Simulation summary

Crystal & Symmetry & Functional & Result \\
\hline
Cs2SeOF4 & Cmcm & r²SCAN & distance to the next valence band 0.00 eV \\
tetragonal Fe3Rh4Ga & P4/mmm & r²SCAN & field gradient Vzz (Rh) 1.16 ×10²¹ V/m²; field gradient's asymmetry (Rh) 0.75; field gradient Vzz (Ga) 0.20 ×10²¹ V/m²; field gradient's asymmetry (Ga) 0.00; quadrupole coupling size (Ga) 0.807 MHz; highest NQR line (Ga) 0.403 MHz \\
tetragonal HfNiIr2 & P4/mmm & r²SCAN & interband ε2 (3 eV) 27; interband ε2 (5 eV) 12 \\
orthorhombic Ba2Cu3O5 & Immm & r²SCAN & volume 13.8 Å³/atom \\